Calculated properties

Calculations on Y2WO6 (P2/c) (at 600 K) with DFT-r2SCAN yield a cubic-to-harmonic force ratio in percent at classical thermal displacements of 19, a percentage contribution of four-phonon processes to the scattering of heat-carrying phonons of 6 and a wave-like tunneling share of κL in percent of 28. Calculations on RbLuSe2 (R-3m) (at a temperature of 300 K) with r²SCAN+rVV10 yield a cubic-to-harmonic force ratio in percent at classical thermal displacements of 20, a percentage contribution of four-phonon processes to the scattering of heat-carrying phonons of 8 and a wave-like tunneling share of κL in percent of 2. Calculations on CdSb2O6 (P-31m) (at a temperature of 600 K) with DFT-r2SCAN yield a cubic-to-harmonic force ratio in percent at classical thermal displacements of 18, a percentage contribution of four-phonon processes to the scattering of heat-carrying phonons of 14 and a wave-like tunneling share of κL in percent of 7. With DFT-r2SCAN, we obtain for MoAl3 (C2/m) (at a temperature of 600 K) a cubic-to-harmonic force ratio in percent at classical thermal displacements of 17, a percentage contribution of four-phonon processes to the scattering of heat-carrying phonons of 6 and a wave-like tunneling share of κL in percent of 10. With r²SCAN+rVV10, we obtain for K3BiTe3 (P213) (at a temperature of 300 K) a cubic-to-harmonic force ratio in percent at classical thermal displacements of 27, a percentage contribution of four-phonon processes to the scattering of heat-carrying phonons of 8 and a wave-like tunneling share of κL in percent of 24. Calculations on Na4Ga3Ge3O12I sodalite (at a temperature of 600 K) with DFT-r2SCAN yield a cubic-to-harmonic force ratio in percent at classical thermal displacements of 24, a percentage contribution of four-phonon processes to the scattering of heat-carrying phonons of 26 and a wave-like tunneling share of κL in percent of 39. With DFT-r2SCAN, we obtain for SrMnOSe (P21/m) (at a temperature of 300 K) a cubic-to-harmonic force ratio in percent at classical thermal displacements of 22, a percentage contribution of four-phonon processes to the scattering of heat-carrying phonons of 15 and a wave-like tunneling share of κL in percent of 3. With DFT-r2SCAN, we obtain for LaSc3(BO3)4 (C2/c) (at a temperature of 300 K) a cubic-to-harmonic force ratio in percent at classical thermal displacements of 13, a percentage contribution of four-phonon processes to the scattering of heat-carrying phonons of 20 and a wave-like tunneling share of κL in percent of 23.